1. amorphous Ga-Zn oxide (Ga:Zn = 1:5), Zn atom (neighbours O at 1.82, 1.87 and 2.02 Å; nearest metal Ga at 2.86 Å; 2.08 Å from the defect) at an O vacancy with one H 2.4 Å away (charge 0; as H on metal; the missing O was bonded to 1 Ga and 3 Zn; the metals nearest to the vacant site are Ga at 1.7 Å, Zn at 2.1 Å, Zn at 2.1 Å, Zn at 2.5 Å and Ga at 3.2 Å): LAK on r²SCAN geometries (remark: not checked against measurements; a learned potential made the glass; the isotropic part lacks core polarization; this form is never the stable one in HSE06) ⁶⁷Zn isotropic hyperfine parameter A_iso -16.4 MHz, principal ⁶⁷Zn HFCC (smallest in magnitude) -10.1 MHz, intermediate-magnitude principal component of the zinc-67 hyperfine interaction -17.4 MHz, ⁶⁷Zn hyperfine principal value (largest in magnitude) -21.7 MHz